Relaxed structures from a DFT study of Cu substituting for Si at the coincidence interface of B20 CoSi(001) with O-terminated α-quartz SiO2(0001)

They can include metastable forms and reference structures, such as a clean host or a free molecule. Learned potentials proposed many of the starting structures, and made any amorphous part.

A periodic cell (Co81CuO84Si115), relaxed in r2SCAN with the first 53 atoms held:
281
Lattice="8.7644 0 0 -4.3822 17.5288 0 0.4487 0.4788 22.386" pbc="T T T"
Si 4.961 2.106 0.055
Si 5.24 7.024 0.192
Co 1.742 8.999 0.379
Si 0.798 11.449 0.407
Si 0.875 2.585 0.453
Si -3.545 15.672 0.505
Si 0.904 15.664 0.513
Co 1.72 0.313 0.612
Co 6.08 4.742 0.554
Co 1.71 4.808 0.555
Si 0.775 6.864 0.585
Co 6.117 9.206 0.722
Co 1.696 13.531 0.729
Co 6.09 0.322 0.773
Co -2.66 13.545 0.801
Si -0.496 4.602 1.247
Si 8.269 0.207 1.279
Si -0.508 8.976 1.32
Si 3.877 13.313 1.329
Si 3.868 0.141 1.441
Co 3.057 2.437 1.383
Si 3.843 4.599 1.356
Co -1.408 6.84 1.446
Co 3.075 6.915 1.446
Si 3.875 9.056 1.356
Co -1.292 11.284 1.366
Si -0.504 13.457 1.439
Co 7.423 2.461 1.516
Co 2.893 11.208 1.535
Co -1.381 15.606 1.588
Co 3.031 15.618 1.562
Si 5.923 9.866 20.24
Si 1.779 1.91 20.289
Si 1.935 6.838 20.293
Si 1.665 12.05 20.29
Si -2.712 14.77 20.303
Si 1.408 17.558 20.334
Si 5.902 5.007 20.362
O 5.599 11.293 20.96
O 2.257 5.487 21.055
O 2.32 0.68 21.152
O 5.605 1.396 21.216
O 0.958 2.953 21.24
O -2.026 13.551 21.185
O 5.63 6.295 21.336
O 5.339 15.816 21.296
O 1.158 16.252 21.252
O 1.503 8 21.426
O 6.083 8.739 21.401
O 1.635 10.843 21.438
O 1.351 13.187 21.415
O 6.093 3.86 21.544
Si -2.283 12.115 22.076
Co 0.835 1.567 2.684
Co 5.189 1.591 2.733
Si 1.706 3.8 2.691
Si 6.035 3.794 2.653
Co 0.836 5.943 2.712
Co 5.183 5.955 2.686
Si 1.687 8.196 2.696
Si 6.04 8.172 2.73
Co 0.755 10.283 2.696
Co 5.197 10.337 2.792
Si -2.735 12.511 2.777
Si 1.659 12.563 2.792
Co 0.803 14.724 2.84
Co 5.151 14.709 2.782
Si -2.724 16.943 2.781
Si 1.685 16.94 2.811
Si -1.33 5.952 3.53
Si 3.063 5.976 3.543
Si -1.355 10.351 3.546
Si 3.049 1.588 3.556
Si 7.441 1.589 3.566
Co -0.407 3.727 3.599
Co 3.933 3.716 3.603
Co -0.444 8.091 3.625
Co 3.94 8.114 3.639
Si 3.042 10.351 3.586
Si -1.353 14.731 3.643
Si 3.039 14.728 3.632
Co -0.46 12.478 3.672
Co 3.912 12.477 3.686
Co -0.453 16.873 3.697
Co 3.942 16.882 3.671
Co 1.734 0.274 4.931
Co 6.131 0.262 4.939
Si 0.875 2.402 4.946
Si 5.253 2.398 4.934
Co 1.754 4.632 4.877
Co 6.131 4.628 4.855
Si 0.874 6.77 4.94
Si 5.263 6.765 4.922
Co 1.733 9.026 4.889
Co 6.108 9.017 4.9
Co -2.661 13.407 4.944
Si 0.854 11.158 4.965
Si 5.243 11.167 4.99
Co 1.728 13.397 4.969
Si -3.539 15.557 5.009
Si 0.861 15.561 5.029
Si -0.499 4.591 5.74
Si 3.884 4.579 5.739
Si 3.848 0.21 5.833
Si 8.246 0.2 5.813
Co 3.01 2.427 5.827
Co 7.398 2.452 5.8
Co -1.366 6.799 5.797
Co 3.011 6.829 5.797
Si -0.528 8.965 5.752
Si 3.87 8.97 5.77
Co -1.382 11.219 5.847
Si -0.513 13.366 5.809
Si 3.862 13.351 5.822
Co 2.967 11.22 5.855
Co -1.398 15.634 5.861
Co 2.99 15.61 5.875
Co 5.212 5.907 7.047
Co 0.77 1.531 7.085
Co 5.193 1.51 7.053
Si 1.695 3.727 7.144
Si 6.087 3.73 7.138
Co 0.833 5.881 7.088
Si 1.698 8.116 7.149
Si 6.072 8.132 7.101
Co 0.814 10.236 7.067
Co 5.164 10.281 7.109
Co 0.815 14.685 7.135
Co 5.146 14.707 7.148
Si -2.731 12.537 7.196
Si -2.726 16.928 7.224
Si 1.66 16.942 7.284
Si 1.642 12.48 7.355
Si 7.383 1.505 7.946
Co -0.442 3.73 7.944
Co 3.961 3.714 7.9
Si 3.082 5.96 7.92
Co -0.438 8.078 7.946
Si 2.993 10.278 7.933
Si -1.376 14.671 7.87
Si 2.952 14.654 7.948
Si -1.266 5.949 8.036
Co 3.925 8.08 8.038
Si -1.246 10.419 8.022
Co 3.9 12.472 8.011
Co -0.546 12.586 8.032
Si 3.148 1.588 8.058
Co 3.883 16.898 8.097
Co -0.475 16.852 8.173
Co 1.663 0.395 9.232
Co 6.126 4.623 9.171
Co 1.861 4.655 9.242
Co 6.144 9.059 9.161
Si 5.331 6.761 9.316
Co -2.75 13.373 9.337
Si 0.839 6.75 9.443
Co 1.759 8.907 9.393
Co 0.684 11.109 9.446
Si 5.237 11.117 9.442
Co 1.683 15.963 9.397
Si 0.803 2.517 9.512
Co 5.422 0.799 9.579
Co 1.895 13.332 9.597
Si -2.676 15.708 9.717
Co 7.138 2.583 9.801
Co 3.961 15.017 9.823
Si 4.051 4.662 9.925
Co -0.5 14.784 9.886
Si -0.499 9.152 9.979
Co 2.931 11.075 9.969
Co 3.113 2.486 10.091
Si 4.026 9.028 10.145
Cu -0.431 4.684 10.188
Co 3.031 6.715 10.204
Co -1.331 7.079 10.175
Si 3.146 17.516 10.201
Si -0.836 12.576 10.382
Si -0.896 17.647 10.485
Si 4.057 12.931 10.569
Si 1.681 14.759 11.267
Si 5.69 2.077 11.376
Si 1.922 5.152 11.433
Si 1.58 10.017 11.408
O 4.05 8.087 11.585
O 3.813 17.673 11.718
O 4.266 2.671 11.998
O 7.182 6.766 11.971
O -1.196 12.179 11.957
O 0.173 15.007 11.969
O 0.39 5.03 12.084
O -1.138 17.198 12.078
O 0.13 9.963 12.223
O 4.279 12.765 12.199
O 2.729 4.598 12.732
O 2.553 14.725 12.655
O 6.532 1.858 12.778
O 2.5 9.764 12.757
Si -0.621 6 12.967
Si -0.467 16.076 13.04
Si 7.881 0.989 13.078
Si 3.6 8.628 13.077
Si -0.563 11.178 13.062
Si 3.702 3.467 13.317
Si 3.656 13.743 13.322
O 0.351 1.928 13.554
O 0.359 6.99 13.793
O 4.838 9.287 13.835
O 0.52 12.021 13.91
O 4.806 14.667 13.933
O 0.637 16.82 13.934
O 7.382 5.014 14
O 2.963 7.439 13.959
O -1.603 10.453 14.03
O -1.444 15.247 14.011
O 4.861 4.204 14.118
O 2.892 2.401 14.196
O 3.154 17.516 14.296
O 2.988 12.836 14.467
Si 1.421 2.054 14.777
Si 1.609 7.099 14.796
Si 6.025 9.668 14.847
Si -2.669 14.655 14.883
Si 6.182 4.567 14.967
Si 1.782 17.093 15.039
Si 1.621 12.246 15.072
O 1.495 0.625 15.503
O 6.563 8.313 15.549
O -2.393 13.16 15.456
O 1.839 5.72 15.59
O 1.045 3.212 15.839
O 6.606 3.243 15.778
O 1.275 8.289 15.825
O 1.985 10.841 15.761
O 2.087 15.729 15.837
O 5.672 0.757 16.018
O 5.822 5.783 15.971
O 5.513 10.688 15.989
O 1.045 13.303 16.158
O -2.978 15.585 16.151
Si 1.423 4.564 16.644
Si 5.874 12.133 16.617
Si 6.095 7.219 16.653
Si 1.496 9.621 16.687
Si -3.018 17.094 16.706
Si 6.022 2.135 16.804
Si 1.474 14.682 16.903
O 4.703 7.718 17.316
O 4.514 12.645 17.317
O 0.093 10.033 17.369
O 4.694 2.713 17.51
O 0.097 4.991 17.463
O 4.344 17.264 17.494
O 2.684 4.388 17.638
O 0.158 15.337 17.551
O -1.718 17.273 17.642
O -1.699 11.966 17.712
O 7.254 7.07 17.775
O 2.626 9.346 17.795
O 7.175 1.863 17.894
O 2.608 14.362 18.011
Si 3.813 8.469 18.432
Si -0.646 10.978 18.442
Si 3.776 3.582 18.519
Si -0.543 6.011 18.541
Si 3.774 13.379 18.547
Si -0.677 16.371 18.48
Si 8.162 0.791 18.593
O 0.698 1.54 19.14
O 0.341 17.442 19.131
O 4.74 9.515 19.238
O 0.452 11.859 19.244
O 4.741 4.628 19.328
O 0.647 6.791 19.29
O 4.901 14.192 19.344
O 3.202 7.391 19.45
O -1.432 10.01 19.471
O 3.05 12.272 19.504
O -1.504 15.441 19.5
O 3.04 2.633 19.567
O 7.3 5.187 19.593
O 2.915 17.558 19.729

A periodic cell (Co81CuO84Si115), relaxed in r2SCAN with the first 53 atoms held:
281
Lattice="8.7644 0 0 -4.3822 17.5288 0 0.4487 0.4788 22.386" pbc="T T T"
Si 4.961 2.106 0.055
Si 5.24 7.024 0.192
Co 1.742 8.999 0.379
Si 0.798 11.449 0.407
Si 0.875 2.585 0.453
Si -3.545 15.672 0.505
Si 0.904 15.664 0.513
Co 1.72 0.313 0.612
Co 6.08 4.742 0.554
Co 1.71 4.808 0.555
Si 0.775 6.864 0.585
Co 6.117 9.206 0.722
Co 1.696 13.531 0.729
Co 6.09 0.322 0.773
Co -2.66 13.545 0.801
Si -0.496 4.602 1.247
Si 8.269 0.207 1.279
Si -0.508 8.976 1.32
Si 3.877 13.313 1.329
Si 3.868 0.141 1.441
Co 3.057 2.437 1.383
Si 3.843 4.599 1.356
Co -1.408 6.84 1.446
Co 3.075 6.915 1.446
Si 3.875 9.056 1.356
Co -1.292 11.284 1.366
Si -0.504 13.457 1.439
Co 7.423 2.461 1.516
Co 2.893 11.208 1.535
Co -1.381 15.606 1.588
Co 3.031 15.618 1.562
Si 5.923 9.866 20.24
Si 1.779 1.91 20.289
Si 1.935 6.838 20.293
Si 1.665 12.05 20.29
Si -2.712 14.77 20.303
Si 1.408 17.558 20.334
Si 5.902 5.007 20.362
O 5.599 11.293 20.96
O 2.257 5.487 21.055
O 2.32 0.68 21.152
O 5.605 1.396 21.216
O 0.958 2.953 21.24
O -2.026 13.551 21.185
O 5.63 6.295 21.336
O 5.339 15.816 21.296
O 1.158 16.252 21.252
O 1.503 8 21.426
O 6.083 8.739 21.401
O 1.635 10.843 21.438
O 1.351 13.187 21.415
O 6.093 3.86 21.544
Si -2.283 12.115 22.076
Co 0.837 1.568 2.686
Co 5.192 1.592 2.735
Si 1.706 3.801 2.69
Si 6.036 3.796 2.654
Co 0.834 5.946 2.711
Co 5.182 5.955 2.685
Si 1.684 8.2 2.696
Si 6.043 8.175 2.733
Co 0.755 10.286 2.693
Co 5.198 10.34 2.788
Si -2.729 12.514 2.779
Si 1.665 12.566 2.795
Co -3.607 14.71 2.783
Co 0.811 14.726 2.839
Si -2.72 16.946 2.784
Si 1.692 16.945 2.812
Si -1.333 5.959 3.53
Si 3.063 5.977 3.541
Si -1.353 10.361 3.547
Si 3.053 1.591 3.558
Si 7.445 1.593 3.569
Co -0.407 3.729 3.597
Co 3.934 3.716 3.603
Co -0.447 8.106 3.637
Co 3.939 8.115 3.633
Si 3.046 10.354 3.584
Si -1.343 14.74 3.645
Si 3.049 14.733 3.634
Co -0.449 12.494 3.671
Co 3.918 12.479 3.686
Co -0.445 16.881 3.698
Co 3.948 16.886 3.678
Co 1.741 0.281 4.935
Co 6.139 0.271 4.943
Si 5.26 2.403 4.94
Co 1.754 4.637 4.872
Co 6.128 4.63 4.858
Si 0.874 6.785 4.932
Si 5.254 6.771 4.926
Co 1.737 9.035 4.886
Co 6.102 9.021 4.899
Co -2.641 13.412 4.944
Si 0.874 2.403 4.952
Si 0.857 11.161 4.975
Si 5.251 11.173 4.994
Co 1.748 13.402 4.971
Si -3.527 15.56 5.015
Si 0.88 15.572 5.021
Si -0.504 4.595 5.726
Si 3.888 4.58 5.736
Si 3.865 0.223 5.836
Si 8.251 0.213 5.826
Co 3.017 2.43 5.833
Co 7.401 2.455 5.807
Co -1.385 6.826 5.774
Co 3.013 6.818 5.798
Si -0.546 9.018 5.79
Si 3.865 8.956 5.766
Co -1.365 11.255 5.77
Si 3.889 13.35 5.825
Si -0.495 13.373 5.827
Co 2.977 11.228 5.851
Co 3.008 15.62 5.877
Co -1.382 15.651 5.853
Co 0.777 1.537 7.104
Co 5.21 1.523 7.07
Si 1.697 3.736 7.119
Co 0.834 5.89 7.055
Co 5.207 5.902 7.06
Si 1.691 8.128 7.131
Si 6.085 8.185 7.133
Co 0.856 10.248 7.074
Co 5.111 10.267 7.098
Co 0.852 14.719 7.116
Si 6.093 3.729 7.162
Si -2.655 12.487 7.225
Co 5.174 14.696 7.153
Si -2.713 16.929 7.222
Si 1.659 12.484 7.334
Si 1.685 16.962 7.292
Co 3.948 3.736 7.915
Si 3.05 5.937 7.926
Si 7.465 5.979 7.923
Co -0.429 8.046 7.932
Si 2.992 10.28 7.941
Si 2.979 14.649 7.942
Si -1.355 14.715 7.861
Si 7.406 1.536 8.002
Co -0.412 3.766 7.952
Co 3.888 8.047 8.034
Co 3.926 12.469 8.01
Si 3.161 1.597 8.066
Cu -1.352 10.509 8.107
Co -0.432 12.737 8.111
Co 3.9 16.898 8.106
Co -0.446 16.864 8.193
Co 1.697 0.375 9.232
Co 6.174 4.693 9.195
Co 6.045 8.928 9.247
Co 1.722 4.638 9.258
Si 5.298 6.763 9.34
Co -2.734 13.371 9.332
Si 0.836 6.784 9.415
Co 1.754 8.909 9.389
Si 5.272 11.068 9.4
Co 1.698 15.943 9.391
Si 0.799 2.445 9.514
Co 0.711 11.115 9.451
Co 5.493 0.822 9.591
Co 1.916 13.324 9.587
Si -2.664 15.694 9.705
Co 3.97 15.003 9.826
Co 7.221 2.664 9.873
Si 4.044 4.66 9.922
Si -0.551 9.176 9.871
Co -0.464 14.701 9.879
Co 2.949 11.06 9.982
Co 3.096 2.512 10.105
Co -1.302 6.974 10.13
Si -0.484 4.721 10.167
Co 2.981 6.664 10.23
Si 3.993 8.991 10.162
Si 3.169 17.478 10.214
Si -0.856 12.514 10.391
Si -0.849 17.687 10.476
Si 4.098 12.908 10.551
Si 1.695 14.735 11.258
Si 5.692 2.104 11.383
Si 1.911 5.091 11.416
Si 1.539 9.998 11.404
O 3.987 8.025 11.593
O 3.815 17.666 11.734
O 0.225 4.938 11.893
O 0.175 14.998 11.937
O 4.259 2.71 11.999
O 7.147 6.79 11.979
O -1.224 12.145 11.967
O -1.113 17.196 12.055
O 0.117 9.941 12.25
O 4.293 12.739 12.185
O 2.488 9.747 12.742
O 2.542 14.68 12.658
O 6.521 1.855 12.791
O 2.539 4.492 12.791
Si -0.683 5.96 12.933
Si -0.467 16.059 13.016
Si 7.872 0.984 13.087
Si 3.584 8.613 13.078
Si -0.572 11.159 13.074
Si 3.648 3.448 13.329
Si 3.657 13.704 13.313
O 0.348 1.919 13.561
O 0.444 6.82 13.7
O 4.838 9.286 13.802
O 0.508 12.025 13.907
O 4.795 14.64 13.929
O 0.637 16.784 13.924
O 7.342 4.969 13.968
O 2.98 7.436 14.001
O -1.458 15.229 13.975
O 4.783 4.255 14.105
O -1.601 10.443 14.061
O 2.908 2.337 14.217
O 3.143 17.511 14.306
O 2.995 12.789 14.456
Si 1.419 2.026 14.785
Si 1.611 7.056 14.785
Si 6.01 9.651 14.839
Si 6.133 4.545 14.945
Si -2.669 14.63 14.865
Si 1.772 17.064 15.035
Si 1.619 12.219 15.063
O -2.394 13.133 15.439
O 1.466 0.602 15.514
O 6.543 8.284 15.527
O 1.853 5.716 15.633
O 6.542 3.199 15.725
O 1.963 10.798 15.734
O 1.055 3.203 15.829
O 1.18 8.267 15.757
O 2.089 15.699 15.828
O 5.644 0.714 16.023
O 5.832 5.755 15.969
O 5.492 10.663 15.989
O -2.965 15.558 16.138
O 1.064 13.272 16.164
Si 6.107 7.194 16.646
Si 5.875 12.11 16.606
Si 1.434 4.54 16.659
Si 1.473 9.573 16.651
Si -3.012 17.06 16.709
Si 6.014 2.097 16.789
Si 1.483 14.657 16.902
O 4.731 7.681 17.34
O 4.525 12.631 17.32
O 0.101 9.999 17.381
O 4.713 2.68 17.535
O 0.108 4.949 17.485
O 4.365 17.217 17.523
O 2.701 4.355 17.637
O 0.169 15.312 17.556
O -1.698 17.251 17.623
O 7.288 7.051 17.743
O 2.632 9.27 17.723
O -1.687 11.941 17.688
O 7.209 1.837 17.835
O 2.62 14.351 18.01
Si 3.823 8.451 18.426
Si -0.638 10.962 18.437
Si 3.791 3.563 18.528
Si -0.531 5.996 18.539
Si 3.783 13.366 18.547
Si -0.665 16.355 18.476
Si 8.175 0.779 18.584
O 0.705 1.542 19.13
O 0.348 17.431 19.126
O 4.735 9.517 19.23
O 0.456 11.85 19.239
O 4.747 4.624 19.324
O 0.655 6.786 19.28
O 4.905 14.184 19.344
O 3.207 7.393 19.46
O -1.433 10.006 19.471
O 3.052 12.263 19.504
O -1.503 15.438 19.498
O 3.051 2.627 19.582
O 7.3 5.192 19.594
O 2.914 17.574 19.727

A periodic cell (Co81CuO84Si115), relaxed in r2SCAN with the first 53 atoms held:
281
Lattice="8.7644 0 0 -4.3822 17.5288 0 0.4487 0.4788 22.386" pbc="T T T"
Si 4.961 2.106 0.055
Si 5.24 7.024 0.192
Co 1.742 8.999 0.379
Si 0.798 11.449 0.407
Si 0.875 2.585 0.453
Si -3.545 15.672 0.505
Si 0.904 15.664 0.513
Co 1.72 0.313 0.612
Co 6.08 4.742 0.554
Co 1.71 4.808 0.555
Si 0.775 6.864 0.585
Co 6.117 9.206 0.722
Co 1.696 13.531 0.729
Co 6.09 0.322 0.773
Co -2.66 13.545 0.801
Si -0.496 4.602 1.247
Si 8.269 0.207 1.279
Si -0.508 8.976 1.32
Si 3.877 13.313 1.329
Si 3.868 0.141 1.441
Co 3.057 2.437 1.383
Si 3.843 4.599 1.356
Co -1.408 6.84 1.446
Co 3.075 6.915 1.446
Si 3.875 9.056 1.356
Co -1.292 11.284 1.366
Si -0.504 13.457 1.439
Co 7.423 2.461 1.516
Co 2.893 11.208 1.535
Co -1.381 15.606 1.588
Co 3.031 15.618 1.562
Si 5.923 9.866 20.24
Si 1.779 1.91 20.289
Si 1.935 6.838 20.293
Si 1.665 12.05 20.29
Si -2.712 14.77 20.303
Si 1.408 17.558 20.334
Si 5.902 5.007 20.362
O 5.599 11.293 20.96
O 2.257 5.487 21.055
O 2.32 0.68 21.152
O 5.605 1.396 21.216
O 0.958 2.953 21.24
O -2.026 13.551 21.185
O 5.63 6.295 21.336
O 5.339 15.816 21.296
O 1.158 16.252 21.252
O 1.503 8 21.426
O 6.083 8.739 21.401
O 1.635 10.843 21.438
O 1.351 13.187 21.415
O 6.093 3.86 21.544
Si -2.283 12.115 22.076
Co 0.836 1.568 2.686
Co 5.191 1.593 2.735
Si 1.71 3.799 2.694
Si 6.036 3.795 2.657
Co 0.841 5.942 2.712
Co 5.183 5.952 2.689
Si 1.69 8.197 2.696
Si 6.039 8.17 2.732
Co 0.756 10.283 2.696
Co 5.197 10.335 2.793
Si -2.735 12.51 2.776
Si 1.66 12.563 2.793
Co 0.805 14.724 2.84
Co 5.152 14.71 2.781
Si -2.723 16.945 2.782
Si 1.686 16.942 2.812
Si -1.33 5.95 3.528
Si 3.067 5.974 3.549
Si -1.355 10.351 3.545
Si 3.053 1.589 3.557
Si 7.443 1.593 3.571
Co -0.403 3.727 3.6
Co 3.935 3.716 3.611
Co -0.439 8.093 3.623
Co 3.939 8.11 3.643
Si 3.043 10.35 3.586
Si -1.351 14.731 3.642
Si 3.04 14.73 3.632
Co -0.459 12.477 3.673
Co 3.913 12.476 3.686
Co -0.451 16.874 3.697
Co 3.942 16.886 3.673
Co 1.738 0.277 4.932
Co 6.133 0.265 4.944
Si 5.261 2.404 4.942
Co 1.77 4.634 4.884
Co 6.134 4.627 4.863
Si 0.892 6.775 4.936
Si 5.251 6.758 4.933
Co 1.738 9.026 4.893
Co 6.105 9.016 4.9
Co -2.66 13.406 4.942
Si 0.876 2.406 4.954
Si 0.856 11.158 4.966
Si 5.243 11.166 4.992
Co 1.729 13.398 4.97
Si -3.538 15.559 5.007
Si 0.865 15.562 5.029
Si -0.491 4.595 5.732
Si -0.527 8.977 5.743
Si 3.857 0.209 5.836
Si 8.242 0.207 5.819
Co 3.017 2.42 5.831
Co 7.398 2.462 5.812
Si 3.897 4.568 5.766
Co -1.372 6.819 5.767
Co 3.022 6.811 5.833
Si 3.871 8.962 5.777
Si -0.511 13.367 5.808
Si 3.862 13.352 5.82
Co -1.381 11.219 5.85
Co 2.968 11.219 5.854
Co -1.393 15.634 5.857
Co 2.992 15.614 5.875
Co 0.773 1.528 7.087
Co 5.205 1.515 7.06
Si 1.73 3.741 7.147
Co 0.842 5.896 7.07
Co 5.213 5.897 7.079
Si 6.06 8.131 7.109
Co 0.814 10.235 7.072
Co 5.162 10.278 7.115
Co 0.819 14.686 7.135
Co 5.146 14.707 7.142
Si 6.093 3.719 7.199
Si 1.708 8.114 7.15
Si -2.73 12.538 7.193
Si -2.726 16.918 7.213
Si 1.669 16.951 7.289
Si 1.643 12.483 7.356
Co 3.954 3.69 7.923
Co -0.382 3.756 7.936
Si -1.283 6.002 7.916
Co -0.445 8.095 7.935
Si 2.999 10.288 7.93
Si -1.374 14.673 7.864
Si 2.957 14.662 7.949
Si 7.403 1.524 7.985
Si 3.105 5.909 8.022
Si -1.249 10.418 8.031
Co 3.903 12.477 8.008
Co -0.548 12.59 8.031
Si 3.147 1.573 8.051
Co 3.925 8.073 8.057
Co 3.883 16.896 8.095
Co -0.462 16.852 8.181
Co 1.66 0.35 9.218
Co 6.275 4.731 9.185
Co 6.136 9.049 9.171
Co 1.697 4.648 9.267
Co -2.754 13.374 9.334
Si 5.258 6.713 9.397
Si 0.819 6.807 9.413
Co 1.75 8.947 9.376
Si 5.236 11.122 9.441
Co 1.68 15.971 9.399
Si 0.765 2.431 9.502
Co 0.669 11.125 9.452
Co 5.446 0.855 9.573
Co 1.902 13.348 9.587
Si -2.666 15.689 9.724
Co 7.198 2.678 9.833
Co 3.961 15.026 9.829
Co -0.493 14.761 9.879
Si -0.508 9.136 9.991
Co 2.922 11.096 9.964
Co 2.988 2.384 10.087
Cu 4.069 4.703 10.089
Co -1.316 7.019 10.143
Si 4.019 9.057 10.142
Si -0.451 4.736 10.185
Co 2.9 6.833 10.22
Si 3.135 17.528 10.196
Si -0.863 12.563 10.387
Si -0.88 17.671 10.491
Si 4.058 12.94 10.57
Si 5.672 2.195 11.339
Si 1.687 14.764 11.264
Si 1.956 5.173 11.402
Si 1.575 10.042 11.406
O 4.03 8.13 11.587
O 3.768 17.713 11.721
O 4.263 2.917 11.893
O 0.24 4.973 11.884
O 7.151 6.813 11.988
O -1.22 12.17 11.964
O 0.175 14.994 11.962
O -1.129 17.186 12.072
O 0.118 9.957 12.214
O 4.282 12.769 12.199
O 2.549 14.723 12.658
O 6.461 1.901 12.766
O 2.541 4.616 12.82
O 2.482 9.788 12.767
Si -0.674 5.976 12.933
Si -0.47 16.059 13.033
Si 7.82 1.036 13.071
Si 3.597 8.666 13.081
Si -0.566 11.176 13.062
Si 3.64 3.532 13.289
Si 3.653 13.743 13.323
O 0.303 1.962 13.55
O 0.448 6.837 13.707
O 4.842 9.331 13.822
O 0.528 12.025 13.891
O 4.795 14.671 13.94
O 0.619 16.799 13.944
O 7.343 4.98 13.959
O 2.991 7.469 13.976
O -1.451 15.222 13.991
O 2.887 2.361 14.093
O 4.779 4.266 14.126
O -1.582 10.451 14.055
O 3.112 17.56 14.292
O 2.991 12.83 14.468
Si 1.421 2.061 14.733
Si 1.627 7.089 14.774
Si 6.028 9.671 14.849
Si 6.14 4.559 14.945
Si -2.672 14.652 14.879
Si 1.762 17.09 15.043
Si 1.617 12.248 15.064
O 1.493 0.644 15.483
O 6.552 8.298 15.529
O -2.4 13.158 15.459
O 1.879 5.768 15.649
O 6.553 3.213 15.725
O 1.194 8.313 15.729
O 1.099 3.246 15.785
O 1.972 10.843 15.76
O 2.099 15.728 15.834
O 5.638 0.733 16.04
O 5.844 5.769 15.971
O 5.52 10.679 16.003
O 1.039 13.309 16.145
O -2.965 15.6 16.138
Si 1.444 4.572 16.646
Si 6.111 7.208 16.648
Si 5.878 12.13 16.622
Si 1.477 9.6 16.65
Si -3.009 17.109 16.688
Si 6.008 2.122 16.794
Si 1.476 14.682 16.897
O 4.73 7.694 17.334
O 4.519 12.638 17.325
O 0.096 10.013 17.374
O 4.699 2.711 17.52
O 0.103 4.965 17.46
O 0.163 15.343 17.546
O 4.355 17.274 17.481
O -1.709 17.285 17.625
O 2.689 4.379 17.651
O 2.628 9.278 17.726
O -1.687 11.964 17.707
O 7.286 7.065 17.751
O 7.191 1.873 17.858
O 2.608 14.353 18.006
Si 3.82 8.457 18.425
Si -0.641 10.969 18.439
Si 3.78 3.577 18.529
Si -0.533 5.998 18.532
Si 3.774 13.375 18.549
Si -0.679 16.376 18.472
Si 8.165 0.8 18.578
O 0.699 1.547 19.136
O 0.336 17.442 19.135
O 4.733 9.519 19.233
O 0.456 11.851 19.242
O 4.74 4.629 19.331
O 0.655 6.779 19.281
O 4.897 14.191 19.348
O 3.204 7.395 19.456
O -1.434 10.006 19.468
O 3.05 12.267 19.504
O -1.514 15.444 19.485
O 3.048 2.627 19.576
O 7.296 5.189 19.584
O 2.908 17.571 19.71
